DFT results

crystal & system & theory & remark & result \\
\hline
Sn at the [1-210](10-12) STGB in hcp Ru (tilt axis [1-210], boundary plane (10-12)) & on the most open Ru site of the GB, 1 solute/0.69 nm² & r2SCAN & this method missed its lab check & energy change on moving the solute from a substitutional site in bulk Ru to the segregation site -0.50 eV \\
O-site F dopant in a-InGaZnO4 & at an O site originally bonded to In at 2.06 Å, Zn at 2.16 Å, In at 2.21 Å, In at 2.24 Å, Fermi level at the conduction band minimum, against ½F2 and ½O2 & DD-PBE0 & a learned potential made the glass; not checked against measurements; one site in one model & energy of formation for charge state +1 -0.53 eV \\